DFT results

- ScTaCN [No. 123]: r²SCAN shear modulus μ 210 GPa, modulus of elasticity 504 GPa
- LiAlGe2Si5As2 [C2/m]: r²SCAN net spin moment 0.00 Bohr magnetons per atom
- LiGa6Si [No. 64], (021)-oriented surface: r²SCAN+rVV10 γ_surf 1.03 J/m²
- CaB2C14 [Imm2]: r²SCAN shear modulus μ 86 GPa, modulus of elasticity 202 GPa
- MgBe3Se4 [No. 121]: r²SCAN net spin moment 0.00 Bohr magnetons per atom
- SrZn2O3 [No. 44]: r²SCAN hydrostatic charge constant (d_h) 18.1 pC/N, minimum principal piezoelectric strain coefficient for a field along the polar axis -17.8 pC/N, highest piezoelectric charge constant in shear 45.1 pC/N, highest piezoelectric coupling k² for thickness-shear vibration 37.4 %
- KBi3 [No. 221]: r²SCAN+rVV10 enthalpy of formation -0.15 eV per atom
- Ir2Pt6BeSi3 [No. 115]: r²SCAN volume per atom 14.7 A^3/atom
- Rb9In4As7 [No. 2]: r²SCAN+rVV10 enthalpy of formation -0.56 eV per atom
- Ba3Ag2 [No. 148]: r²SCAN+rVV10 (remark: the magnetic order is undecided) net spin moment 0.06 Bohr magnetons per atom
- Cu3GeTaNb2O11 [No. 15]: r²SCAN calculated minimum direct band gap 1.63 eV
- chalcopyrite copper aluminum disulfide: HSE06 net spin moment 0.00 Bohr magnetons per atom
- TlNi18Al6TaO30 [No. 148], temperature: 300: Boltzmann equation in PET-OMat, on a structure that the potential relaxed and DFT didn't average lattice thermal conductivity at 300 K from the Boltzmann transport equation with a machine-learned potential 1.90 W/m-K, lattice thermal conductivity (LTC) along the highest-LTC direction, MLFF-based BTE, 300 K 2.09 W/m-K, lattice contribution to the thermal conductivity at 300 K, minimized over direction (Boltzmann equation, ML interatomic potential) 1.81 W/m-K, κ_L anisotropy (max/min) at 300 K from the phonon BTE with an ML potential 1.16, average lattice thermal conductivity without isotope scattering at 300 K from the Boltzmann transport equation with a machine-learned interatomic potential 1.91 W/m-K, MLIP-BTE average phonon linewidth normalized by frequency at 300 K 3.70 %
- FeRuP8 [No. 2]: r²SCAN volume per atom 15.4 A^3/atom
- Al2SiC [No. 160]: r²SCAN enthalpy of formation 0.01 eV per atom
- CaGeSi4 [P-3m1]: r²SCAN, for the best-conducting or the mean polarisation interband onset energy (interband ε₂ = 1, best-conducting or average polarisation) 1.24 eV
- TiV2B4 [Immm], (150) surface: r²SCAN γ_surf 3.62 J/m²
- Y3C2 [P-3m1]: r²SCAN+D4 shear modulus μ 30 GPa, modulus of elasticity 76 GPa
- Al2Zr5N8 [P-3m1]: r²SCAN, from the optical spectrum free-carrier plasma frequency ω_p 2.79 eV
- Mg3Ni4O8 [P1]: r²SCAN+U enthalpy of formation -1.86 eV per atom
- MnPt5 [Cmmm]: GGA-PBEsol average transport spin polarization P (phonon scattering only) 33 %, max. current spin polarization P_max over all directions (e–ph scattering only) 47 %, magnitude of the average transport spin polarization (electron–phonon scattering only) 33 %, phonon-limited resistivity along the most conductive direction at 300 K 9.48 μΩ·cm
- Mg2MnF6 [No. 162], temperature: 300, mass of: Mn, mass: 24.3: Boltzmann equation in r²SCAN+U, with Mn's mass set to 24.3 mean phonon Γ/ω at 300 K (r2SCAN+U BTE, atomic mass of one species altered) 1.53 %, off-diagonal fraction of the phonon thermal conductivity at 300 K in an r2SCAN+U BTE calculation with the mass of one atomic species changed 5.60 %, τ_4ph⁻¹/τ_tot⁻¹ of heat-carrying modes (300 K, BTE, r²SCAN+U, modified mass for one element) 7.2 %, phonon mean free path at 50% cumulative lattice thermal conductivity at 300 K (BTE, r2SCAN+U, one element's mass changed) 13.6 nm
- CaIn2SnN4 [No. 31]: r²SCAN net spin moment 0.00 Bohr magnetons per atom
- lutetium oxide [No. 167], gap: HSE06, wavelength: 1030, thickness: 500: r²SCAN with independent particles and HSE06's gap polarization-dependent absorption edge shift 0.00 eV, optical absorption coefficient α at 1030 nm 0.00 per μm, theoretical maximum solar cell efficiency for a film 500 nm thick 0.0 %, IPA optical dielectric constant 3.79, Abbe number 49.3 [experiment: Lu2O3 (Ia-3): electronic permittivity = 4]
- MgSnO2F2 [No. 47]: HSE06 calculated band gap 3.65 eV
- Sc2TiNbCN3 [No. 186]: GGA-PBEsol volume per atom 10.6 A^3/atom
- lanthanum tritelluride [No. 63]: r²SCAN enthalpy of formation -1.24 eV per atom
- Cd2ZnBe7Te10 [P-4m2], temperature: 300: r²SCAN+rVV10 maximum directional lattice thermal conductivity at 300 K from the Boltzmann transport equation with r2SCAN 10.75 W/m-K, isotropic average of the lattice thermal conductivity tensor at 300 K without isotopic disorder (phonon Boltzmann equation, r2SCAN meta-GGA) 9.22 W/m-K, 4-phonon to total scattering rate ratio for heat-carrying modes (phonon BTE, r2SCAN, 300 K) 12.1 %, phonon mean free path at 50% cumulative lattice thermal conductivity at 300 K (BTE, r2SCAN) 45.0 nm, BTE-calculated LTC along the a axis at 300 K using r2SCAN 10.75 W/m-K, lattice thermal cond. κ_latt ∥ b (T = 300 K, r2SCAN, Boltzmann eq.) 10.75 W/m-K
- scandium bromide [No. 193]: TASK calculated difference between the minimum direct gap and the fundamental gap with the TASK functional 0.00 eV
- Mg6Pd3Sn [No. 123]: GGA-PBEsol volume per atom 18.5 A^3/atom
- Ag7AsSe2S4 [No. 198]: HSE06 calculated band gap 1.31 eV
- Mg3Al2N4 [P-3m1]: HSE06, of the electrons alone, at long wavelengths Δn 0.054, index of refraction (n) 2.141